Computed values

BeCd3Se4 (space group I-42m) by DFT (r2SCAN) -> lattice parameter a 5.896 angstrom, c lattice constant 11.67 angstrom, density 5.422 g/cm^3, mean nearest-neighbour (NN) spacing 2.407 angstrom
SrNa2SiS3Se (space group Cm) by DFT (LDA) -> orientationally averaged effective hole mass (harmonic average) 1.075 m₀
Na4BaP2 (space group R-3m) by DFT-PBEsol -> calculated electronic band gap 0.92 eV
LuPdSn (space group P-62m) by SevenNet-l3i5 (machine-learned potential) -> V/N 21.1 Å³ per atom
SnH4 (space group C2/c), at a pressure of 3 GPa by optPBE-vdW (remark: without LO-TO splitting) -> ω_max(Γ) 1911 1/cm
MgSnBr6 (space group R-3) by evGW@r²SCAN -> calculated minimum vertical band gap 3.508 eV
NiPd3In2 (space group P-3m1) by DFT-PBEsol -> E_f -0.36 eV atom⁻¹
ZrSnPtS4Se2 (space group Cm) by SCAN (remark: doubtful) -> orientationally averaged effective hole mass (harmonic average) 0.466 m₀
LaSeBr (space group P4/nmm) by DFT (LDA) -> E_f -2.13 eV atom⁻¹
YNiCuZn (space group R3m) by vdW-DF-C09 -> average DOS within approximately ±0.2 eV of the Fermi level 0.557 states/eV per atom, avg. Fermi velocity vF 5.264 10⁵ m/s
NaPtO6I (space group P312) by DFT-PBEsol -> conduction-band effective mass 0.96 m₀
PbSnO3 (space group R-3), on the lattice of CdSnO3 by DFT-PBEsol -> lowest q = 0 optical phonon frequency ν_opt (minus sign if imaginary) 100.9 1/cm